Relaxed structures from a DFT study of Mg on Ga's site next to interstitial Li in GaN (P63mc)

They can include metastable forms and reference structures, such as a clean host or a free molecule. Learned potentials proposed many of the starting structures, and made any amorphous part.

A periodic cell (Ga77LiMgN78), relaxed in HSE06:
157
Lattice="11.1469 -2.7582 5.178 -1.5924 -8.2745 10.356 6.3697 -5.5163 -10.356" pbc="T T T"
N 7.957 -6.436 -8.402
Ga 6.367 -7.341 -7.752
N 6.369 -7.352 -5.804
N 9.555 -7.354 -5.815
N 12.737 -7.351 -5.812
N 4.785 -4.598 -5.825
Ga 6.369 -9.195 -5.178
Ga 9.558 -9.19 -5.171
Ga 4.775 -6.433 -5.181
Ga 7.964 -6.438 -5.173
Ga 11.146 -6.433 -5.175
N 3.254 -3.651 -3.251
N 6.37 -9.197 -3.229
N 9.557 -9.188 -3.219
N 12.739 -9.192 -3.227
N 15.921 -9.193 -3.226
N 4.774 -6.434 -3.23
N 7.964 -6.437 -3.221
N 11.145 -6.435 -3.221
N 6.384 -3.673 -3.234
Ga 4.78 -10.115 -2.59
Ga 7.965 -10.108 -2.586
Ga 11.149 -10.111 -2.588
Ga 14.329 -10.114 -2.593
Ga 6.366 -7.359 -2.599
Ga 9.555 -7.353 -2.568
Ga 12.738 -7.355 -2.591
Ga 15.924 -7.353 -2.598
Ga 4.81 -4.598 -2.591
Ga 7.969 -4.594 -2.596
N 6.354 -7.361 -0.657
N 7.955 -4.577 -0.654
N 6.371 -12.866 -0.636
N 4.78 -10.115 -0.637
N 7.963 -10.111 -0.637
N 11.153 -10.122 -0.636
N 14.332 -10.115 -0.637
N 3.194 -7.365 -0.637
N 12.749 -7.356 -0.638
N 9.549 -7.349 -0.61
N 4.769 -4.598 -0.64
N 11.148 -4.594 -0.639
N 3.176 -1.845 -0.641
Ga 4.778 -11.952 -0.002
Ga 11.149 -11.972 -0.027
Ga 14.332 -11.954 -0.002
Ga 7.962 -11.946 0.001
Ga 3.192 -9.203 0
Ga 6.373 -9.191 0
Ga 9.558 -9.202 0.021
Ga 12.74 -9.195 -0.005
Ga 4.781 -6.437 0.002
Ga 7.926 -6.414 -0.014
Ga 11.158 -6.432 0.02
Ga 14.348 -6.427 -0.028
Ga 3.17 -3.685 -0.009
Ga 6.363 -3.671 0.001
Ga 9.552 -3.685 0.004
Ga 1.593 -0.909 0.001
N 9.539 -14.714 1.948
N 4.776 -11.951 1.95
N 11.159 -12.027 1.928
N 7.806 -6.348 1.892
N 3.168 -3.68 1.943
N 6.341 -3.646 1.95
N 7.954 -11.96 1.953
N 14.333 -11.953 1.952
N 9.581 -9.261 1.955
N 3.183 -9.194 1.952
N 6.372 -9.19 1.953
N 12.733 -9.192 1.963
N 1.579 -6.438 1.969
N 4.732 -6.432 1.951
N 11.221 -6.426 1.955
N 9.555 -3.689 1.956
Ga 11.142 -10.221 2.506
Mg 9.432 -7.283 2.466
Ga 12.831 -7.299 2.506
Ga 6.366 -12.872 2.588
Ga 9.538 -12.886 2.583
Ga 12.758 -12.898 2.588
Ga 4.782 -10.111 2.584
Ga 7.978 -10.112 2.584
Ga 14.332 -10.114 2.588
Ga 3.174 -7.36 2.601
Ga 6.337 -7.338 2.578
Ga 1.591 -4.595 2.603
Ga 4.767 -4.593 2.582
Ga 7.929 -4.579 2.577
Ga 11.158 -4.613 2.588
Ga 3.176 -1.843 2.587
Ga 6.358 -1.827 2.59
Li 11.094 -8.244 3.725
N 14.328 -15.622 4.541
N 6.369 -12.877 4.541
N 9.556 -12.865 4.537
N 12.737 -12.863 4.54
N 1.59 -10.104 4.533
N 4.771 -10.113 4.537
N 7.943 -10.124 4.545
N 11.144 -10.079 4.517
N 3.185 -7.353 4.549
N 6.372 -7.354 4.539
N 12.707 -7.373 4.517
N 1.596 -4.595 4.55
N 4.775 -4.594 4.538
N 7.962 -4.597 4.538
N 11.146 -4.575 4.549
N 9.589 -7.375 4.58
Ga 12.735 -14.706 5.177
Ga 4.78 -11.951 5.171
Ga 7.956 -11.959 5.176
Ga 11.145 -11.938 5.167
Ga 3.184 -9.192 5.175
Ga 6.358 -9.192 5.173
Ga 9.492 -9.21 5.233
Ga 12.784 -9.223 5.218
Ga 1.593 -6.434 5.185
Ga 4.783 -6.432 5.177
Ga 7.985 -6.447 5.162
Ga 11.13 -6.375 5.235
Ga 6.37 -3.679 5.174
Ga 9.545 -3.668 5.174
N 12.737 -14.707 7.129
N 7.967 -11.953 7.127
N 11.145 -11.946 7.12
N 3.192 -9.185 7.126
N 6.37 -9.195 7.128
N 1.594 -6.429 7.133
N 4.78 -6.433 7.131
N 7.963 -6.435 7.126
N 9.543 -9.204 7.164
N 11.149 -6.426 7.166
Ga 9.556 -12.871 7.767
Ga 12.737 -12.868 7.759
Ga 1.602 -10.093 7.762
Ga 4.778 -10.11 7.763
Ga 7.949 -10.123 7.782
Ga 11.138 -10.119 7.782
Ga 6.374 -7.355 7.758
Ga 9.547 -7.353 7.772
Ga 0.002 -7.349 7.767
Ga 3.186 -7.349 7.761
N 4.771 -10.108 9.715
N 7.959 -10.118 9.729
N 11.148 -10.112 9.728
N 3.178 -7.36 9.713
N 6.377 -7.364 9.711
N 9.554 -7.356 9.723
Ga 11.144 -11.952 10.362
Ga 3.178 -9.198 10.352
Ga 6.367 -9.2 10.356
Ga 9.551 -9.195 10.359
N 11.154 -11.94 12.312
N 6.374 -9.21 12.309
N 9.553 -9.195 12.311
Ga 7.966 -10.127 12.943

A periodic cell (Ga77LiMgN78), relaxed in DD-r2SCAN (18.4% exact exchange):
157
Lattice="11.0986 -2.7462 5.1569 -1.5855 -8.2385 10.3138 6.342 -5.4924 -10.3138" pbc="T T T"
N 7.922 -6.408 -8.368
Ga 6.339 -7.31 -7.72
N 6.342 -7.321 -5.781
N 9.514 -7.323 -5.792
N 12.681 -7.319 -5.789
N 4.765 -4.579 -5.802
Ga 6.341 -9.156 -5.157
Ga 4.754 -6.406 -5.16
Ga 7.93 -6.41 -5.151
Ga 11.097 -6.406 -5.153
Ga 9.516 -9.151 -5.149
N 6.342 -9.158 -3.216
N 12.683 -9.153 -3.214
N 15.852 -9.154 -3.213
N 9.516 -9.149 -3.205
N 4.753 -6.406 -3.217
N 7.929 -6.41 -3.208
N 11.096 -6.408 -3.208
N 6.357 -3.657 -3.221
N 3.242 -3.635 -3.239
Ga 4.76 -10.071 -2.579
Ga 7.93 -10.065 -2.575
Ga 11.1 -10.068 -2.577
Ga 14.267 -10.071 -2.583
Ga 6.338 -7.328 -2.588
Ga 9.513 -7.321 -2.557
Ga 12.683 -7.324 -2.58
Ga 15.855 -7.322 -2.587
Ga 4.79 -4.579 -2.58
Ga 7.935 -4.574 -2.585
N 6.326 -7.33 -0.654
N 7.92 -4.558 -0.651
N 6.344 -12.811 -0.634
N 4.759 -10.072 -0.635
N 7.928 -10.067 -0.635
N 11.104 -10.079 -0.633
N 14.27 -10.072 -0.634
N 3.18 -7.333 -0.635
N 9.507 -7.317 -0.607
N 12.694 -7.325 -0.635
N 4.748 -4.578 -0.637
N 11.1 -4.575 -0.636
N 3.162 -1.838 -0.639
Ga 4.757 -11.9 -0.002
Ga 7.927 -11.895 0.001
Ga 11.101 -11.921 -0.027
Ga 14.27 -11.903 -0.002
Ga 3.178 -9.163 0.001
Ga 6.345 -9.152 0
Ga 9.517 -9.163 0.021
Ga 12.685 -9.156 -0.004
Ga 4.76 -6.41 0.002
Ga 7.891 -6.387 -0.015
Ga 11.11 -6.405 0.021
Ga 14.286 -6.4 -0.028
Ga 3.156 -3.67 -0.009
Ga 6.335 -3.655 0.001
Ga 9.511 -3.67 0.004
Ga 1.587 -0.905 0.002
N 9.498 -14.651 1.94
N 11.111 -11.977 1.92
N 4.755 -11.9 1.942
N 7.919 -11.908 1.945
N 14.271 -11.902 1.944
N 3.169 -9.155 1.944
N 6.344 -9.151 1.945
N 9.541 -9.223 1.948
N 4.711 -6.404 1.943
N 11.174 -6.399 1.947
N 7.77 -6.319 1.883
N 3.155 -3.665 1.935
N 9.514 -3.674 1.948
N 6.313 -3.63 1.942
N 12.678 -9.152 1.955
N 1.572 -6.411 1.961
Ga 11.094 -10.18 2.496
Mg 9.39 -7.251 2.454
Ga 12.778 -7.267 2.497
Ga 6.339 -12.816 2.578
Ga 9.496 -12.831 2.573
Ga 12.703 -12.843 2.578
Ga 4.761 -10.068 2.574
Ga 7.943 -10.068 2.574
Ga 14.27 -10.071 2.578
Ga 3.159 -7.329 2.591
Ga 6.309 -7.307 2.568
Ga 1.584 -4.576 2.593
Ga 4.747 -4.574 2.572
Ga 7.894 -4.559 2.567
Ga 11.11 -4.594 2.578
Ga 3.162 -1.836 2.577
Ga 6.33 -1.82 2.58
Li 11.045 -8.209 3.699
N 14.266 -15.555 4.523
N 6.341 -12.821 4.522
N 9.515 -12.81 4.519
N 12.682 -12.808 4.521
N 1.583 -10.061 4.515
N 4.751 -10.07 4.519
N 7.909 -10.08 4.527
N 11.095 -10.036 4.498
N 3.171 -7.321 4.53
N 6.344 -7.323 4.52
N 12.653 -7.342 4.499
N 1.589 -4.576 4.531
N 4.754 -4.574 4.52
N 7.927 -4.577 4.519
N 11.098 -4.556 4.53
N 9.547 -7.343 4.561
Ga 11.096 -11.887 5.147
Ga 7.95 -6.42 5.141
Ga 12.679 -14.643 5.156
Ga 4.76 -11.9 5.15
Ga 7.922 -11.907 5.156
Ga 3.17 -9.152 5.154
Ga 6.33 -9.152 5.152
Ga 9.451 -9.17 5.211
Ga 12.727 -9.184 5.197
Ga 1.586 -6.407 5.164
Ga 4.762 -6.404 5.156
Ga 11.082 -6.349 5.213
Ga 6.342 -3.664 5.154
Ga 9.504 -3.653 5.154
N 12.682 -14.644 7.1
N 7.933 -11.902 7.098
N 11.097 -11.895 7.091
N 6.342 -9.155 7.099
N 9.502 -9.165 7.134
N 3.178 -9.145 7.097
N 1.587 -6.402 7.104
N 4.759 -6.405 7.102
N 7.928 -6.407 7.097
N 11.1 -6.399 7.136
Ga 9.515 -12.816 7.736
Ga 12.681 -12.813 7.728
Ga 4.758 -10.066 7.732
Ga 1.595 -10.049 7.731
Ga 0.002 -7.318 7.736
Ga 3.172 -7.318 7.73
Ga 6.347 -7.324 7.726
Ga 9.506 -7.322 7.74
Ga 7.914 -10.08 7.751
Ga 11.089 -10.076 7.751
N 4.75 -10.065 9.675
N 7.925 -10.075 9.689
N 11.099 -10.069 9.688
N 3.164 -7.328 9.674
N 6.35 -7.333 9.672
N 9.513 -7.325 9.684
Ga 11.095 -11.901 10.32
Ga 3.164 -9.159 10.311
Ga 6.34 -9.161 10.314
Ga 9.51 -9.156 10.317
N 11.106 -11.889 12.262
N 6.346 -9.171 12.258
N 9.512 -9.155 12.261
Ga 7.932 -10.084 12.891

A periodic cell (Ga77LiMgN78), relaxed in r2SCAN:
157
Lattice="11.1433 -2.7573 5.1844 -1.5919 -8.2718 10.3687 6.3676 -5.5145 -10.3687" pbc="T T T"
N 7.954 -6.434 -8.413
Ga 6.364 -7.339 -7.76
N 6.367 -7.351 -5.812
N 9.552 -7.352 -5.823
N 12.732 -7.349 -5.821
N 4.784 -4.597 -5.834
Ga 6.367 -9.193 -5.183
Ga 9.555 -9.188 -5.176
Ga 4.773 -6.432 -5.186
Ga 7.962 -6.436 -5.177
Ga 11.142 -6.432 -5.18
N 3.255 -3.649 -3.257
N 6.368 -9.195 -3.234
N 9.554 -9.186 -3.224
N 12.735 -9.19 -3.233
N 15.916 -9.191 -3.231
N 4.772 -6.432 -3.235
N 7.961 -6.436 -3.226
N 11.141 -6.434 -3.226
N 6.383 -3.672 -3.239
Ga 4.779 -10.112 -2.592
Ga 7.962 -10.105 -2.588
Ga 11.145 -10.108 -2.591
Ga 14.324 -10.112 -2.595
Ga 6.364 -7.358 -2.601
Ga 9.551 -7.351 -2.569
Ga 12.734 -7.354 -2.593
Ga 15.919 -7.352 -2.6
Ga 4.809 -4.598 -2.593
Ga 7.967 -4.593 -2.598
N 6.352 -7.359 -0.659
N 7.952 -4.576 -0.656
N 6.37 -12.863 -0.638
N 4.779 -10.113 -0.639
N 7.96 -10.108 -0.639
N 11.149 -10.119 -0.638
N 14.328 -10.112 -0.639
N 3.194 -7.364 -0.639
N 12.745 -7.354 -0.64
N 9.546 -7.347 -0.611
N 4.768 -4.597 -0.641
N 11.145 -4.593 -0.641
N 3.175 -1.845 -0.643
Ga 11.145 -11.969 -0.026
Ga 14.327 -11.951 -0.001
Ga 4.777 -11.949 -0.001
Ga 7.959 -11.943 0.002
Ga 3.191 -9.201 0.002
Ga 6.371 -9.189 0.001
Ga 9.555 -9.2 0.022
Ga 12.736 -9.193 -0.004
Ga 4.78 -6.436 0.003
Ga 7.923 -6.412 -0.014
Ga 11.155 -6.43 0.022
Ga 14.344 -6.426 -0.028
Ga 3.168 -3.685 -0.008
Ga 6.361 -3.67 0.002
Ga 9.549 -3.684 0.005
Ga 1.593 -0.909 0.003
N 9.536 -14.71 1.949
N 11.155 -12.026 1.929
N 7.801 -6.345 1.892
N 3.167 -3.679 1.944
N 7.951 -11.957 1.954
N 4.775 -11.948 1.951
N 14.328 -11.95 1.954
N 9.578 -9.258 1.957
N 3.182 -9.192 1.953
N 6.37 -9.188 1.954
N 12.729 -9.189 1.964
N 1.578 -6.437 1.972
N 4.73 -6.43 1.952
N 11.217 -6.425 1.957
N 9.552 -3.689 1.957
N 6.338 -3.644 1.951
Ga 11.138 -10.221 2.509
Mg 9.427 -7.28 2.469
Ga 12.829 -7.295 2.51
Ga 6.364 -12.868 2.592
Ga 9.534 -12.883 2.588
Ga 12.755 -12.895 2.592
Ga 4.78 -10.109 2.589
Ga 7.975 -10.109 2.588
Ga 14.327 -10.111 2.592
Ga 3.172 -7.358 2.606
Ga 6.334 -7.336 2.582
Ga 1.591 -4.594 2.608
Ga 4.766 -4.592 2.586
Ga 7.926 -4.577 2.581
Ga 11.155 -4.613 2.592
Ga 3.175 -1.843 2.591
Ga 6.356 -1.827 2.595
Li 11.095 -8.244 3.729
N 14.324 -15.618 4.546
N 6.367 -12.873 4.545
N 9.553 -12.862 4.542
N 12.733 -12.86 4.544
N 1.59 -10.102 4.538
N 4.77 -10.111 4.542
N 7.94 -10.121 4.549
N 11.14 -10.078 4.522
N 6.37 -7.352 4.543
N 12.705 -7.371 4.523
N 4.773 -4.593 4.543
N 7.959 -4.596 4.542
N 3.184 -7.351 4.553
N 9.585 -7.372 4.581
N 1.595 -4.595 4.554
N 11.143 -4.574 4.553
Ga 12.731 -14.702 5.184
Ga 7.954 -11.955 5.184
Ga 4.779 -11.948 5.179
Ga 11.141 -11.934 5.175
Ga 3.183 -9.189 5.182
Ga 6.356 -9.189 5.18
Ga 9.488 -9.207 5.241
Ga 12.781 -9.222 5.227
Ga 1.592 -6.432 5.192
Ga 4.781 -6.43 5.184
Ga 7.983 -6.446 5.169
Ga 11.125 -6.373 5.243
Ga 6.368 -3.679 5.182
Ga 9.542 -3.668 5.182
N 12.733 -14.703 7.137
N 7.965 -11.95 7.134
N 11.142 -11.943 7.128
N 3.191 -9.182 7.134
N 6.368 -9.192 7.135
N 1.593 -6.428 7.141
N 4.778 -6.431 7.138
N 7.96 -6.433 7.134
N 9.54 -9.202 7.172
N 11.145 -6.424 7.174
Ga 9.553 -12.868 7.778
Ga 12.733 -12.864 7.77
Ga 1.602 -10.089 7.773
Ga 4.777 -10.107 7.774
Ga 7.946 -10.12 7.793
Ga 11.134 -10.117 7.793
Ga 6.372 -7.353 7.768
Ga 9.544 -7.351 7.783
Ga 0.002 -7.347 7.778
Ga 3.185 -7.347 7.772
N 4.77 -10.106 9.726
N 7.957 -10.115 9.74
N 11.144 -10.109 9.739
N 3.176 -7.358 9.724
N 6.375 -7.362 9.722
N 9.551 -7.355 9.735
Ga 11.14 -11.949 10.376
Ga 3.177 -9.196 10.366
Ga 6.365 -9.198 10.37
Ga 9.548 -9.193 10.373
N 11.15 -11.937 12.326
N 6.372 -9.208 12.323
N 9.55 -9.192 12.325
Ga 7.964 -10.125 12.96
